Simulation summary

- La6MoO12(21-34) (R-3, No. 148), terminated by 2 O over La6MoO8: r2SCAN surface energy 0.89 J/m²